With DFT-PBEsol, we obtain for orthorhombic MgHg<sub>2</sub>Zn<sub>3</sub>Se<sub>6</sub> (Pmm2, No. 25) a reciprocal of the direction-averaged inverse hole effective mass of 0.133 m0 and a median of the optical transition energies of 4.256 eV.

With DFT (LDA), we obtain for rhombohedral NaTaO<sub>2</sub> (R3m, No. 160) a formation enthalpy of -2.5 eV atom⁻¹.

With DFT-r2SCAN, we obtain for trigonal TaMoSi<sub>2</sub>C<sub>4</sub> (P3m1, No. 156) (ordering with P3m1 symmetry, 30% of pairs unlike) a formation enthalpy of 0.1 eV atom⁻¹.

With GW (G0W0@r2SCAN), we obtain for orthorhombic Al<sub>4</sub>Se<sub>4</sub>TeS (Pmm2, No. 25) ((100) biaxial strain, ε<sub>∥</sub> = +3%, ε<sub>⊥</sub> = 0) a theoretical E<sub>g</sub> of 3.8 eV.

With DFT-PBEsol, we obtain for hexagonal Mg<sub>7</sub>Zn (P-6m2, No. 187) (-1% uniaxial deformation along [1-100]) a strain averaged over the two transverse directions of 0.223 %.

With DFT-r2SCAN, we obtain for monoclinic VNi<sub>2</sub>Ga (P2<sub>1</sub>/m, No. 11) an average Ga-site bond length (11 nearest neighbors) of 2.570 Å.

Calculations on InSnBi (P-43m) with TM (remark: doubtful) yield a density of electronic states g(E) within roughly 0.4 eV on either side of the Fermi level of 0.557 states/eV per atom.

With DFT-PBEsol, we obtain for tetragonal NbPt<sub>2</sub>Co (P4/mmm, No. 123) a formation enthalpy of -0.5 eV atom⁻¹.

With optB88-vdW, we obtain for monoclinic C<sub>8</sub>H<sub>6</sub>Te<sub>2</sub> (P2<sub>1</sub>/c, No. 14) (remark: doubtful: it includes the strain energy of another functional's geometry) a formation enthalpy of 0.2 eV atom⁻¹.

Calculations on monoclinic TiRh<sub>2</sub>Al<sub>5</sub> (P2/m, No. 10) with HSE12s yield a density of electronic states g(E) within roughly 0.2 eV on either side of the Fermi level of 0.351 states/eV per atom.

Calculations on tetragonal CsK<sub>2</sub>AsO<sub>4</sub> (I-42m, No. 121) with MACE-MPA-0 (machine-learned potential) yield a bulk modulus K of 31 GPa.

With DFT-r2SCAN, we obtain for Al₂GaInCu₄S₈ (#38) (+2% [100] uniaxial strain) a volume of 19 Å3/atom.

With DFT-r2SCAN, we obtain for Sr2MgHgAs4 (I-4m2) a volume of 25 Å3/atom.

Calculations on triclinic C<sub>18</sub>H<sub>12</sub>N<sub>4</sub> (P-1, No. 2) (at 0.5 GPa) with SCC-DFTB+LJ (tight binding) (remark: doubtful) yield a reciprocal of the direction-averaged inverse hole effective mass of 2.501 m0.

With DFT-PBEsol, we obtain for rhombohedral CsScS<sub>2</sub> (R-3m, No. 166) (remark: without LO-TO splitting) a maximum zone-center phonon frequency (no LO-TO splitting) of 318 cm-1.

With DFT-r2SCAN, we obtain for rhombohedral silver aluminium oxide (AgAlO<sub>2</sub>) (R-3m, No. 166) (in the unit cell of AgGaO<sub>2</sub>) a second-order elastic constant C<sub>33</sub> of 373.4 GPa, a second-order elastic constant C<sub>44</sub> of 27.09 GPa, a Poisson's ratio (Voigt–Reuss–Hill average) of 0.281, a polycrystalline longitudinal elastic wave velocity v<sub>l</sub> of 5.852 km/s, a transverse acoustic velocity v<sub>T</sub> in polycrystalline form of 3.227 km/s and a Debye temperature (elastic) of 467.3 K.